DFT results

Ge3Te4 in R-3m, No. 166; r²SCAN+rVV10; exfoliation energy per unit area 23.5 meV/Å²; non-dispersion part of the exfoliation energy 6.91 meV/Å²
Y3Sb2Te in I4/mmm; r2SCAN; volume 29.7 A^3/atom
Sn4Zr3Er2 (1 1 -3) in P21/c, No. 14; r2SCAN; surface formation energy 1.38 J/m2
Sn2CdCaAs4 in I-4, No. 82; r²SCAN+rVV10; enthalpy of formation -0.35 eV/atom
Zr3CoBa2F20 in P1, No. 1; PBE0; computed minimum direct band gap 3.75 eV; ρ_calc 4.14 g/cm³; decomposition energy ΔEd (compound minus competing phases) 46 meV atom⁻¹
V7Ti in R-3m, No. 166; r2SCAN; enthalpy of formation 0.02 eV/atom
Tc3Si in P4/mmm, No. 123; r2SCAN; ρ_calc 9.92 g/cm³; decomposition energy ΔEd (compound minus competing phases) 63 meV atom⁻¹; cohesive energy per atom 6.12 eV/atom; density of states at the Fermi energy 0.71 per eV per atom; vs experiment: Tc3Si (phase not stated): density = 9.822 g/cm³ (X-ray)
SnGe3O8 in Immm, No. 71; HSE06 with spin-orbit coupling where it matters, over all directions; me* 0.26 m_0
VMg2N3 in Cmc21, No. 36; r2SCAN; electron DOS mass 1.61 m_0; hole density-of-states effective mass 3.58 m_0; minimum interband spacing to the next-higher band over near-edge electron states 0.11 eV; m*e along the lightest axis 0.74 m_0; effective electron mass mn* in the direction of largest mass 3.15 m_0; splitting between the spin-up and spin-down conduction band minima 0.00 eV
perovskite HfSrS3 in Pnma, No. 62; r2SCAN; computed energy gap 1.82 eV
BaPt2In3 in C2/m, neutral In vacancy; r2SCAN; ΔM_tot per vacancy 0.00 μ_B
Pd9LaBa2 (0001) in R-3m, No. 166; r2SCAN; E_vac − EF 2.21 eV
Pd3Se4 (1 0 0) in C2/m, No. 12; RPBE; E_vac − EF 5.21 eV
Co4Mn3Ge in I4/mmm, No. 139; r2SCAN; enthalpy of formation -0.19 eV/atom
Pb3GeSe4 in Pm-3m, No. 221; HSE06; computed energy gap 0.24 eV
Zr14Al28C35N in R3, no spin; r2SCAN; ρ_calc 4.43 g/cm³; cohesive energy per atom 6.29 eV/atom; density of states at the Fermi energy 0.084 per eV per atom
TiHfN2 (1 0 1) in C2/m, No. 12; r2SCAN; E_vac − EF 2.39 eV
In3CuSb2Te2 (0 1 0) in Cm, No. 8; r²SCAN+rVV10; surface formation energy 0.50 J/m2
NiAs-type TiS (21-30); r2SCAN; surface formation energy 1.25 J/m2
AgNa2F4 in P21/c, No. 14; HSE06; computed energy gap 3.07 eV
Ag24Sb7PS32 in Cm, No. 8; r²SCANh; ρ_calc 4.89 g/cm³; decomposition energy ΔEd (compound minus competing phases) 1 meV atom⁻¹
Pb2Li2S3 in R-3m, No. 166, neutral vacant S site, in the sulfur-rich limit; HSE06+D3; E_form 2.54 eV
Hf36F in P3m1, No. 156, spin polarization neglected; r2SCAN; ρ_calc 13.13 g/cm³; cohesive energy per atom 6.30 eV/atom; density of states at the Fermi energy 0.638 per eV per atom
KCsS in P4/nmm, No. 129; TDDFT on the F centre (PBE0, in an embedded cluster); TDDFT ⟨E_abs⟩ of the F center 2.28 eV; F-centre excitation energy (lowest band component, TD-DFT) 2.196 eV; F-center band splitting (TDDFT) 0.13 eV
Sc5Ge3 in P63/mcm, No. 193; r2SCAN; volume 20.1 A^3/atom
FeNb8Ti7C16 in P-1, No. 2; r2SCAN; B0 278 GPa
Ni5MnP in P4/mmm, No. 123; r2SCAN; enthalpy of formation -0.34 eV/atom
Bi6FeNb3O18 in P1, neutral O vacancy; r2SCAN; ΔM_tot per vacancy 0.64 μ_B
LaPd2Sb2 in P4/nmm, (102) surface; r²SCAN+rVV10; E_vac − EF 4.03 eV
In5AgO8 in F-43m, No. 216; r²SCAN+rVV10; magnetization M 0.00 μ_B/atom
Ga2GeS4 in C2/m, No. 12; r2SCAN; volume 19.9 A^3/atom
NbCuTe2 in P21/m, No. 11; r²SCAN+rVV10; enthalpy of formation -0.41 eV/atom